DFT results

At the DFT (PBEsol) level, PtNi<sub>3</sub>Al<sub>4</sub> (space group Cmmm, orthorhombic) (remark: without LO-TO splitting) shows a highest optical phonon frequency at Γ of 388 cm-1.

According to DFT (PBEsol), TiVO<sub>4</sub> (space group P-42<sub>1</sub>m, tetragonal) (remark: without LO-TO splitting) has a highest optical phonon frequency at Γ of 737 cm-1.

At the DFT (PBEsol) level, Sn2GeSi (space group P3m1) (remark: without LO-TO splitting) shows a highest optical phonon frequency at Γ of 324 cm-1.

According to DFT (PBEsol), CsKF2 (space group P4/mmm) (remark: without LO-TO splitting) has a highest optical phonon frequency at Γ of 202 cm-1.

According to MACE-MPA-0 (machine-learned potential), GaAlAsSb (space group P3m1, trigonal) (remark: without LO-TO splitting) has a highest optical phonon frequency at Γ of 303 cm-1.

At the PET-OMat-S (machine-learned potential) level, Nb<sub>3</sub>CN<sub>2</sub> (space group Immm, orthorhombic) (remark: without LO-TO splitting) shows a highest optical phonon frequency at Γ of 705 cm-1.

At the DFT (PBEsol) level, Sc3InAlN5 (space group I4mm) (remark: without LO-TO splitting) shows a highest optical phonon frequency at Γ of 764 cm-1.

At the PET-OMat-S+D3(BJ) (machine-learned potential) level, Sc<sub>2</sub>BiSbSe<sub>4</sub>Te<sub>2</sub> (space group Cm, monoclinic) (remark: without LO-TO splitting) shows a highest optical phonon frequency at Γ of 246 cm-1.

At the SevenNet-0 (machine-learned potential) level, Li<sub>4</sub>Mg (space group C2/m, monoclinic) (remark: without LO-TO splitting) shows a highest optical phonon frequency at Γ of 281 cm-1.

At the DFT (PBEsol) level, Ru2CoAl3 (space group Cmmm) (remark: without LO-TO splitting) shows a highest optical phonon frequency at Γ of 387 cm-1.

At the MACE-MPA-0 (machine-learned potential) level, SnSiO<sub>4</sub> (space group C2, monoclinic) (remark: without LO-TO splitting) shows a highest optical phonon frequency at Γ of 1079 cm-1.

According to SevenNet-0+D3(BJ) (machine-learned potential), Ti<sub>2</sub>SO (space group Imm2, orthorhombic) (remark: without LO-TO splitting) has a highest optical phonon frequency at Γ of 421 cm-1.

At the DFT (PBE) level, hafnium germanate (HfGeO<sub>4</sub>) (space group Cmmm, orthorhombic) (remark: without LO-TO splitting) shows a highest optical phonon frequency at Γ of 769 cm-1.

According to PET-OMAD-S (machine-learned potential), TiNbGe<sub>4</sub> (space group F222, orthorhombic) (remark: without LO-TO splitting) has a highest optical phonon frequency at Γ of 295 cm-1.

According to DFT (PBE), Nb<sub>3</sub>NiZn (space group I4mm, tetragonal) (remark: without LO-TO splitting) has a highest optical phonon frequency at Γ of 246 cm-1.

According to PET-OMAD-S (machine-learned potential), BaLaBi (space group Imm2, orthorhombic) (remark: without LO-TO splitting) has a highest optical phonon frequency at Γ of 101 cm-1.

At the PET-OMAD-S (machine-learned potential) level, ZrTi<sub>2</sub>N<sub>3</sub> (space group Immm, orthorhombic) (remark: without LO-TO splitting) shows a highest optical phonon frequency at Γ of 587 cm-1.

According to PET-OMat-S (machine-learned potential), Ta<sub>2</sub>MoCo (space group Fm-3m, cubic) (remark: without LO-TO splitting) has a highest optical phonon frequency at Γ of 229 cm-1.

At the DFT (PBEsol) level, TiSi<sub>3</sub>C<sub>4</sub> (space group P3m1, trigonal) (remark: without LO-TO splitting) shows a highest optical phonon frequency at Γ of 857 cm-1.

At the PET-OMat-S (machine-learned potential) level, Fe<sub>2</sub>Co<sub>2</sub>PtNi (space group Amm2, orthorhombic) (remark: without LO-TO splitting) shows a highest optical phonon frequency at Γ of 254 cm-1.

At the PET-MAD-S 1.6 (machine-learned potential) level, BiSbSeTe<sub>2</sub> (space group Cm, monoclinic) (remark: without LO-TO splitting) shows a highest optical phonon frequency at Γ of 175 cm-1.

According to PET-MAD-S 1.6 (machine-learned potential), PtPdGeSi (space group P2<sub>1</sub>/m, monoclinic) (remark: without LO-TO splitting) has a highest optical phonon frequency at Γ of 350 cm-1.

According to DFT (PBEsol), CsKMnH<sub>6</sub> (space group F-43m, cubic) (remark: without LO-TO splitting) has a highest optical phonon frequency at Γ of 1698 cm-1.

At the PBE+D3(BJ) level, TaPbPCl (space group P3m1, trigonal) (remark: without LO-TO splitting) shows a highest optical phonon frequency at Γ of 442 cm-1.

According to DFT (PBEsol), Na<sub>5</sub>Cl<sub>3</sub>Br<sub>2</sub> (space group C2/m, monoclinic) (remark: without LO-TO splitting) has a highest optical phonon frequency at Γ of 188 cm-1.

According to DFT-LDA, YSc<sub>5</sub>N<sub>6</sub> (space group C2/m, monoclinic) (remark: without LO-TO splitting) has a highest optical phonon frequency at Γ of 653 cm-1.

At the PET-OMAD-S (machine-learned potential) level, ZnGeCSe (space group R3m, rhombohedral) (remark: without LO-TO splitting) shows a highest optical phonon frequency at Γ of 565 cm-1.

At the PET-OMat-S (machine-learned potential) level, NbW2CrP2 (space group P4mm) (remark: without LO-TO splitting) shows a highest optical phonon frequency at Γ of 350 cm-1.

According to PET-OMat-S (machine-learned potential), MgHg<sub>3</sub>ZnTe<sub>5</sub> (space group Imm2, orthorhombic) (remark: without LO-TO splitting) has a highest optical phonon frequency at Γ of 257 cm-1.

At the DFT (PBE) level, NiIn<sub>4</sub> (space group Ccce, orthorhombic) (remark: without LO-TO splitting) shows a highest optical phonon frequency at Γ of 180 cm-1.

At the DFT (PBEsol) level, TiNbCN (space group P4/mmm, tetragonal) (remark: without LO-TO splitting) shows a highest optical phonon frequency at Γ of 612 cm-1.

At the MACE-MPA-0 (machine-learned potential) level, Ru3Ag (space group P4/mmm) (remark: without LO-TO splitting) shows a highest optical phonon frequency at Γ of 157 cm-1.